rVV10 gives a neutral Sn-on-Se antisite in HfSnSe2Te2 (P-3m1) (24-atom cell, from the pure elements) an E_form of 1.14 eV.